* m-HfO2, V_O–Sn_Hf center, 3-fold Hf-coordinated O site, mean distance 2.08 Å, total magnetic moment 1 μB for q = -1 and 0 μB for q = -2: HSE06 (remark: the host also self-traps holes; such values missed their lab check) emission width at 0 K (hole capture at charge -2) 0.46 eV
* α-Al2O3 (R-3c, no. 167), Ru_i defect, N↑ − N↓ equivalent to 0 μB at q = +2 and 1 μB at q = +1: HSE06 (remark: such values missed their lab check) emission width at 0 K (hole capture at charge +1) 0.83 eV
* quartz (SiO2) (P3221, no. 154), Sn_Si–Mg_Si center, M_tot = 2 μ_B at q = +2, M_tot = 1 μ_B at q = +1, metastable state at q = +1: DD-r2SCAN (remark: it has rearranged away from the named sites; the same atoms are lower as another defect; such values missed their lab check) emission width at 0 K (electron capture at charge +2) 0.71 eV
* 4H-SiC (P63mc, no. 186), V_C–As_Si center, hh configuration (C at an h site, Si at an h site), magnetic moment 0 μB in charge state +1 and 1 μB in charge state 0: r2SCAN (remark: such values missed their lab check) emission width at 0 K (hole capture at charge 0) 0.36 eV
* wurtzite GaN (P63mc), Sc on Ga's site next to a vacancy of N, net spin 0 μB at charge +3 and 1 μB at charge +2, in a metastable form at charge +3: HSE06 (remark: the pair isn't bound at some charges; such values missed their lab check) emission width at 0 K (electron capture at charge +3) 0.38 eV
* beta-Si3N4 (P63/m, no. 176), Bi_Si defect, N↑ − N↓ equivalent to 0 μB at q = -1 and 1 μB at q = -2: HISS (remark: it has rearranged away from the named sites; such values missed their lab check) emission width at 0 K (hole capture at charge -2) 0.53 eV
* diamond cubic Si (Fd-3m), As on Si's site next to C on Si's site, net spin 1 μB at charge 0 and 0 μB at charge -1: HISS (remark: the pair isn't bound at some charges; such values missed their lab check) emission width at 0 K (hole capture at charge -1) 0.18 eV
* baddeleyite (ZrO2), Cr_Zr defect, N↑ − N↓ equivalent to 3 μB at q = -1 and 4 μB at q = -2: HISS (remark: one vibration describes it poorly; the host also self-traps holes; such values missed their lab check) emission width at 0 K (hole capture at charge -2) 0.46 eV
* 2H-AlN, V_Al defect, N↑ − N↓ equivalent to 3 μB at q = 0 and 2 μB at q = -1: HSE06 (remark: such values missed their lab check) emission width at 0 K (hole capture at charge -1) 0.50 eV